Cd1 Fe2 Mn1 (space group No. 123) was studied in DFT-r2SCAN, where its density of states within about 0.4 eV of the Fermi level equals 0.746 states/eV per atom, its spin polarisation near the Fermi level equals -60.74 % and its largest spin moment on one atom equals 3.783 μB.

A neutral Zn-on-Al antisite in Ca5Zn2Al (space group Fmmm) (32-atom cell) was studied in HISS, where its density of states within about 0.4 eV of the Fermi level equals 0.599 states/eV per atom.

A Cs substitutional on K in a sheet of Cl4 K1 O1 Os1 (site fraction 1/4) was studied in mBEEF, where its density of states within about 0.4 eV of the Fermi level equals 0.488 states/eV per atom, its spin polarisation near the Fermi level equals -38.24 % and its largest spin moment on one atom equals 0.434 μB.

Within DFT-PBEsol, Ag1 Cu4 Ga2 Li1 S8 (space group No. 38) is found to have a density of states within about 0.4 eV of the Fermi level of 0.620 states/eV per atom and an energy of mixing from AgCu2GaS4 and LiCu2GaS4 in the I-42m structure of -3.730 meV/atom.

Within MS1, a Co substitutional on Ir in Ir1 Pd7 (space group No. 225) (site fraction 1/4) (remark: doubtful) is found to have a density of states within about 0.4 eV of the Fermi level of 1.446 states/eV per atom.

Within MS2, niobium(IV) carbide (space group No. 187) is found to have a density of states within about 0.4 eV of the Fermi level of 0.757 states/eV per atom.

A neutral Pd monovacancy (next to 3 Au and 9 Pd) in Au2 Pd6 Zr1 (space group No. 12) (simulation box of 36 atoms) was studied in BEEF-vdW, where its density of states within about 0.4 eV of the Fermi level equals 0.546 states/eV per atom.

dicobalt silicide (space group No. 62) was studied in optB86b-vdW, where its density of states within about 0.4 eV of the Fermi level equals 0.979 states/eV per atom, its spin polarisation near the Fermi level equals -3.32 % and its largest spin moment on one atom equals 0.285 μB.

Cr3 Rh1 S6 (space group No. 148) was studied in DFT-PBEsol, where its density of states within about 0.4 eV of the Fermi level equals 0.399 states/eV per atom, its spin polarisation near the Fermi level equals 37.55 % and its largest spin moment on one atom equals 2.406 μB.

Within DFT (LDA), Ga3 Pt3 Sc1 (space group No. 148) is found to have a density of states within about 0.4 eV of the Fermi level of 0.291 states/eV per atom.

A neutral I monovacancy in As1 I1 Pb2 (space group No. 160) (simulation box of 28 atoms) was studied in DFT-r2SCAN, where its density of states within about 0.4 eV of the Fermi level equals 0.169 states/eV per atom.

Within DFT-r2SCAN, Hf1 Si4 Ta4 Ti3 (space group No. 38) is found to have a density of states within about 0.4 eV of the Fermi level of 0.525 states/eV per atom and an energy of mixing from TiTaSi and HfTaSi in the I4/mmm structure of 8.869 meV/atom.